DFT results

Task: estimate the r2SCAN result for orthorhombic CdGdNiGe2 in F222.
Answer: volume 19 Å³/atom

Q: What does AM05 give for cubic ZrVRu2 in Fm-3m?
A: The density of states within about 0.2 eV of the Fermi level is 1.212 states/eV per atom and the mean Fermi velocity is 2.419 10⁵ m/s.